compound & symmetry & functional & result & measured \\
\hline
RbIrCl$_{6}$ & No. 166 & r2SCAN+rVV10 & density ρ 3.92 g/cm^3; energy relative to the most stable decomposition products 35 meV per atom; energy of cohesion 3.09 eV atom⁻¹ & - \\
MnNbV$_{2}$O$_{6}$ & No. 146 & r2SCAN+rVV10 & density ρ 5.31 g/cm^3; energy relative to the most stable decomposition products 21 meV per atom; energy of cohesion 6.31 eV atom⁻¹ & - \\
CdMnV2O6 & C2/m & r2SCAN+U & density ρ 3.93 g/cm^3; energy relative to the most stable decomposition products 14 meV per atom & - \\
RbBaAgC$_{4}$ & No. 107 & r2SCAN & density ρ 3.53 g/cm^3; energy relative to the most stable decomposition products 348 meV per atom; energy of cohesion 4.95 eV atom⁻¹ & - \\
Be$_{6}$B$_{2}$Se$_{9}$ & No. 157 & r2SCAN & density ρ 4.43 g/cm^3; energy relative to the most stable decomposition products 41 meV per atom; energy of cohesion 4.08 eV atom⁻¹ & - \\
La$_{3}$Au$_{3}$Sb$_{4}$ & No. 220 & PBEsol & density ρ 9.71 g/cm^3 & - \\
Na$_{2}$CrF$_{4}$ & No. 14 & r2SCAN+U & density ρ 3.26 g/cm^3 & - \\
Ca7La2Os & P21/m & r2SCAN & density ρ 3.04 g/cm^3; energy relative to the most stable decomposition products 31 meV per atom; energy of cohesion 3.08 eV atom⁻¹ & - \\
PSF$_{3}$ & No. 14 & r2SCAN+D4 & density ρ 2.20 g/cm^3; energy relative to the most stable decomposition products -39 meV per atom & - \\
SrAu$_{2}$O$_{2}$ & No. 141 & r2SCAN+rVV10 & density ρ 9.97 g/cm^3; energy of cohesion 4.26 eV atom⁻¹ & - \\
Ra$_{2}$Ba$_{3}$Br$_{10}$ & No. 38 & r2SCAN+rVV10 & density ρ 5.30 g/cm^3; energy relative to the most stable decomposition products 24 meV per atom; energy of cohesion 4.17 eV atom⁻¹ & - \\
ScZnAl & No. 186 & r2SCAN & density ρ 4.25 g/cm^3; energy relative to the most stable decomposition products -12 meV per atom; energy of cohesion 3.52 eV atom⁻¹; DOS(E$_{F}$) 0.24 per eV per atom & - \\
Eu$_{2}$AlO$_{3}$N & No. 107 & r2SCAN & density ρ 7.80 g/cm^3; energy of cohesion 5.72 eV atom⁻¹; DOS(E$_{F}$) 0.60 per eV per atom & - \\
Mn$_{3}$Fe & No. 194 & PBE & density ρ 8.65 g/cm^3; energy relative to the most stable decomposition products 51 meV per atom; energy of cohesion 4.11 eV atom⁻¹; DOS(E$_{F}$) 1.16 per eV per atom & - \\
Cs$_{2}$FeGeTe$_{4}$ & No. 5 & r2SCAN & density ρ 4.51 g/cm^3; energy relative to the most stable decomposition products 33 meV per atom; energy of cohesion 3.01 eV atom⁻¹ & - \\
LiNbO3-type MgTiO3 & R3c & r2SCAN+rVV10 & density ρ 3.95 g/cm^3; energy relative to the most stable decomposition products 21 meV per atom; energy of cohesion 6.33 eV atom⁻¹ & MgTiO3 (R-3): density = 3.85 g/cm³ \\
LiGaTe2 & P41212 & r2SCAN+rVV10 & density ρ 4.48 g/cm^3; energy relative to the most stable decomposition products 54 meV per atom; energy of cohesion 3.08 eV atom⁻¹ & - \\
MoSBr & F-43m & r2SCAN+D4 & density ρ 5.57 g/cm^3; energy relative to the most stable decomposition products -40 meV per atom & - \\
Y$_{2}$MnFeO$_{6}$ & No. 14 & r2SCAN+U & density ρ 5.64 g/cm^3; energy relative to the most stable decomposition products 5 meV per atom & - \\
BaAuF$_{5}$ & No. 67 & r2SCAN & density ρ 6.03 g/cm^3; energy relative to the most stable decomposition products 89 meV per atom; energy of cohesion 3.87 eV atom⁻¹ & - \\
Hf$_{2}$NiAsP & No. 194 & r2SCAN & density ρ 10.62 g/cm^3; energy of cohesion 5.83 eV atom⁻¹; DOS(E$_{F}$) 0.16 per eV per atom & - \\
Cs$_{3}$FeO(PO$_{4}$) & No. 40 & r2SCAN+U & density ρ 4.31 g/cm^3; energy relative to the most stable decomposition products 158 meV per atom & - \\
As$_{2}$O$_{3}$ & No. 62 & r2SCAN+D4 & density ρ 4.66 g/cm^3; energy relative to the most stable decomposition products 234 meV per atom & As2O3 (amorphous): density = 3.702 g/cm³ \\
Li$_{3}$Sc$_{4}$Pd$_{3}$ & No. 123 & PBE & density ρ 4.51 g/cm^3; energy relative to the most stable decomposition products 59 meV per atom; energy of cohesion 3.74 eV atom⁻¹; DOS(E$_{F}$) 0.79 per eV per atom & - \\
YW$_{2}$B$_{6}$ & No. 71 & PBE & density ρ 9.22 g/cm^3; energy of cohesion 6.95 eV atom⁻¹; DOS(E$_{F}$) 0.21 per eV per atom & - \\
LaYB$_{4}$ & No. 191 & r2SCAN & density ρ 5.76 g/cm^3; energy relative to the most stable decomposition products 140 meV per atom; energy of cohesion 5.91 eV atom⁻¹; DOS(E$_{F}$) 0.48 per eV per atom & - \\
RbTbS$_{2}$ & No. 140 & r2SCAN+rVV10 & density ρ 4.44 g/cm^3; energy relative to the most stable decomposition products 284 meV per atom & - \\
ThCrAsO & No. 129 & r2SCAN & density ρ 8.89 g/cm^3; energy relative to the most stable decomposition products -22 meV per atom; energy of cohesion 5.90 eV atom⁻¹; DOS(E$_{F}$) 0.09 per eV per atom & - \\
CsCoO$_{2}$ & No. 141 & r2SCAN+U & density ρ 4.97 g/cm^3 & - \\
FeMoCl$_{4}$ & No. 112 & r2SCAN+U+rVV10 & density ρ 3.17 g/cm^3; energy relative to the most stable decomposition products 151 meV per atom & - \\
ZrB$_{4}$ & No. 127 & r2SCAN & density ρ 4.77 g/cm^3; energy relative to the most stable decomposition products 224 meV per atom; energy of cohesion 6.50 eV atom⁻¹; DOS(E$_{F}$) 0.20 per eV per atom & - \\
BaAlSn & No. 187 & r2SCAN+rVV10 & density ρ 4.88 g/cm^3; energy of cohesion 3.73 eV atom⁻¹; DOS(E$_{F}$) 0.525 per eV per atom & - \\